Compound  Case  Method  Remark  Result
amorphous HfO2 with 6.7 OH per nm²  reaction [C2F3O2]* + HfCl4 → Cl* + [C2F3O2]HfCl3* at a full inhibitor layer of CF3COOH (bound by CF3COOH + OH* → C2O2F3* + H2O; 4.2 per nm²), less one molecule per cell,, 1.19 nm² cell, gas at 10 Pa  transition-state theory on optB88-vdW//r2SCAN+rVV10  not checked against measurements; an unconfirmed saddle; one patch of a glass that a learned potential made; the product can fall back, so it assumes a further step that takes 1 s; with estimated vibrations  log10 of the net rate per site in s⁻¹ at 150 °C, ignoring competing reactions -7.8; log10 of the net rate per site in s⁻¹ at 250 °C, ignoring competing reactions -9.1; log10 of the net rate per site in s⁻¹ at 350 °C, ignoring competing reactions -9.9
methylated amorphous SiO₂ with 2.8 × 10¹⁴ Si-CH₃/cm² and 1.4 × 10¹⁴ OH/cm² (SiOCH model)  reaction O-H* + Ru(EtCp)(NC4H4) → O-Ru(EtCp)* + pyrrole (Ru(EtCp)(NC4H4) = (ethylcyclopentadienyl)(pyrrolyl)ruthenium), 10 Pa gas pressure, 1.45 nm² cell  transition-state theory on optB88-vdW//r2SCAN+rVV10  r2SCAN+rVV10 missed its lab check on sticking probabilities; one patch of a glass that a learned potential made; the slab may have a lower form  log10 of the net rate per site in s⁻¹ at 150 °C, ignoring competing reactions -6.0; log10 of the net rate per site in s⁻¹ at 250 °C, ignoring competing reactions -4.1; log10 of the net rate per site in s⁻¹ at 350 °C, ignoring competing reactions -2.9; log10 of the net rate per site in s⁻¹ at 450 °C, ignoring competing reactions -2.2
bare W(110)  reaction Hf(NMe2)4 → Hf(NMe2)3* + NMe2* (Hf(NMe2)4 = tetrakis(dimethylamido)hafnium) at a full inhibitor layer of trimethoxy(phenyl)silane (bound by SiPh(OMe)3 → SiC9H13O3* + ½ H2; 1.3 per nm²), 1.48 nm² cell, gas at 10 Pa  transition-state theory on optB88-vdW//r2SCAN+rVV10  not checked against measurements; the product can fall back, so it assumes a further step that takes 1 s; with estimated vibrations  log10 of the net rate per site in s⁻¹ at 150 °C, ignoring competing reactions -5.9; log10 of the net rate per site in s⁻¹ at 250 °C, ignoring competing reactions -7.9; log10 of the net rate per site in s⁻¹ at 350 °C, ignoring competing reactions -9.8
Si(100)-(2×1), with one H on each dimer atom  reaction Si-H* + HfCp2Me2 → Si-Me* + HfH(C5H5)2Me (HfCp2Me2 = bis(cyclopentadienyl)dimethylhafnium), 1.18 nm² cell, gas at 10 Pa  transition-state theory on HSE06-D3(BJ)//r2SCAN+rVV10  r2SCAN+rVV10 missed its lab check on sticking probabilities; with estimated vibrations  log10 of the net rate per site in s⁻¹ at 150 °C, ignoring competing reactions -8.0; log10 of the net rate per site in s⁻¹ at 250 °C, ignoring competing reactions -7.0; log10 of the net rate per site in s⁻¹ at 350 °C, ignoring competing reactions -6.3; log10 of the net rate per site in s⁻¹ at 450 °C, ignoring competing reactions -5.8
amorphous TiO2 with 4.1 OH per nm²  reaction O-H* + MoCl5 → O-MoCl4* + HCl at a full inhibitor layer of aniline (bound by aniline + OH* → C6H6N* + H2O; 2.7 per nm²), less one molecule per cell,, 1.46 nm² cell, gas at 10 Pa  transition-state theory on optB88-vdW//r2SCAN+rVV10  not checked against measurements; from a constrained structure, not a true saddle; its electronic state is in doubt; one patch of a glass that a learned potential made; the products lie above the transition state; with estimated vibrations  log10 of the net rate per site in s⁻¹ at 250 °C, ignoring competing reactions 4.1; log10 of the net rate per site in s⁻¹ at 400 °C, ignoring competing reactions 4.1; log10 of the net rate per site in s⁻¹ at 550 °C, ignoring competing reactions 3.9
amorphous Ta₂O₅ with 4.7 OH per 100 Å² of surface  reaction O-H* + MoO2Cl2 → O-MoO2Cl* + HCl at a full inhibitor layer of ethanol (bound by EtOH + OH* → C2H5O* + H2O; 4.7 per nm²), less one molecule per cell,, 10 Pa gas pressure, 1.27 nm² cell  transition-state theory on HSE06-D3(BJ)//r2SCAN+rVV10  not checked against measurements; from a constrained structure, not a true saddle; one patch of a glass that a learned potential made; the products lie above the transition state; the slab has a lower form; with estimated vibrations  log10 of the net rate per site in s⁻¹ at 250 °C, ignoring competing reactions 2.3; log10 of the net rate per site in s⁻¹ at 400 °C, ignoring competing reactions 1.7; log10 of the net rate per site in s⁻¹ at 550 °C, ignoring competing reactions 1.2
m-ZrO₂(1̄11) hydroxylated with 4.5 bridging OH nm⁻²  reaction Ru(tmm)(CO)3 → Ru(tmm)(CO)2* + CO (Ru(tmm)(CO)3 = tricarbonyl(trimethylenemethane)ruthenium) at a full inhibitor layer of bis(dimethylamino)dimethylsilane (bound by SiMe2(NMe2)2 + H* → SiC4H12N* + C2H7N; 2.3 per nm²), less one molecule per cell,, 10 Pa gas pressure, 1.33 nm² cell  transition-state theory on optB88-vdW//r2SCAN+rVV10  not checked against measurements; an unconfirmed saddle; with estimated vibrations  log10 of the net rate per site in s⁻¹ at 150 °C, ignoring competing reactions -5.3; log10 of the net rate per site in s⁻¹ at 250 °C, ignoring competing reactions -4.2; log10 of the net rate per site in s⁻¹ at 350 °C, ignoring competing reactions -3.5
bare TiN(100)  reaction RuO4 → RuO3* + O* at a full inhibitor layer of HCOOH (bound by HCOOH → CHO2* + ½ H2; 5.6 per nm²), 1.78 nm² cell, gas at 10 Pa  transition-state theory on optB88-vdW//r2SCAN+rVV10  not checked against measurements; a product has no bond to the surface, and might desorb; its electronic state is in doubt; the adsorbed precursor is ionized, so this holds only at about one per cell; the product can fall back, so it assumes a further step that takes 1 s; with estimated vibrations  log10 of the net rate per site in s⁻¹ at 150 °C, ignoring competing reactions -11.5; log10 of the net rate per site in s⁻¹ at 250 °C, ignoring competing reactions -11.8; log10 of the net rate per site in s⁻¹ at 350 °C, ignoring competing reactions -11.9
clean (0001) surface of ruthenium  reaction [C6H13S]* + Hf(NMe2)4 → NMe2* + [C6H13S]Hf(NMe2)3 (Hf(NMe2)4 = tetrakis(dimethylamido)hafnium) at a full inhibitor layer of hexanethiol (bound by HexSH → C6H13S* + ½ H2; 5.7 per nm²), 10 Pa gas pressure, 1.57 nm² cell  transition-state theory on r2SCAN+rVV10  not checked against measurements; from a constrained structure, not a true saddle; the final products' energy is unknown; with estimated vibrations  log10 of the net rate per site in s⁻¹ at 150 °C, ignoring competing reactions -82.9; log10 of the net rate per site in s⁻¹ at 250 °C, ignoring competing reactions -68.4; log10 of the net rate per site in s⁻¹ at 350 °C, ignoring competing reactions -58.4
clean (111) surface of copper  reaction [C5H4N]* + Hf(MeCp)2Me(OMe) → Me* + [C5H4N]Hf(MeCp)2(OMe)* (Hf(MeCp)2Me(OMe) = methoxo(methyl)bis(methylcyclopentadienyl)hafnium) at a full inhibitor layer of pyridine (bound by pyridine → C5H4N* + ½ H2; 4.7 per nm²), 10 Pa gas pressure, 1.48 nm² cell  transition-state theory on rev-vdW-DF2//r2SCAN+rVV10  not checked against measurements; from a constrained structure, not a true saddle; the final products' energy is unknown; with estimated vibrations  log10 of the net rate per site in s⁻¹ at 150 °C, ignoring competing reactions -65.5; log10 of the net rate per site in s⁻¹ at 250 °C, ignoring competing reactions -53.6; log10 of the net rate per site in s⁻¹ at 350 °C, ignoring competing reactions -45.6
NH₂/NH-terminated amorphous Si₃N₄ (4.3 NH₂/nm², 4.3 NH/nm²)  reaction N-H* + Ru(EtCp)2 → N-Ru(EtCp)* + EtCpH (Ru(EtCp)2 = bis(ethylcyclopentadienyl)ruthenium) at a full inhibitor layer of 2,2,6,6-tetramethyl-3,5-heptanedione (enol) (bound by Hthd + NH2* → C11H19O2* + NH3; 1.7 per nm²), less one molecule per cell,, 10 Pa gas pressure, 1.16 nm² cell  transition-state theory on ωB97M-V//r2SCAN+rVV10  not checked against measurements; crowded by its periodic images; its edge-sharing tetrahedra may be unusually reactive; one patch of a glass that a learned potential made; the product can fall back, so it assumes a further step that takes 1 s; the reference layer relaxed to a lower form; the slab has a lower form; with estimated vibrations  log10 of the net rate per site in s⁻¹ at 150 °C, ignoring competing reactions -26.3; log10 of the net rate per site in s⁻¹ at 250 °C, ignoring competing reactions -21.2; log10 of the net rate per site in s⁻¹ at 350 °C, ignoring competing reactions -17.2
clean (110) surface of molybdenum  reaction Mo(NMe2)4 → C8H23MoN4* + H* (by C-H scission; Mo(NMe2)4 = tetrakis(dimethylamido)molybdenum) at a full inhibitor layer of acetylacetone (enol) (bound by Hacac → C5H7O2* + ½ H2; 3.3 per nm²), less one molecule per cell,, 10 Pa gas pressure, 1.54 nm² cell  transition-state theory on optB88-vdW//r2SCAN+rVV10  not checked against measurements; an unconfirmed saddle; assumes that the H is carried off; with estimated vibrations  log10 of the net rate per site in s⁻¹ at 150 °C, ignoring competing reactions -3.7; log10 of the net rate per site in s⁻¹ at 250 °C, ignoring competing reactions -4.0; log10 of the net rate per site in s⁻¹ at 350 °C, ignoring competing reactions -4.2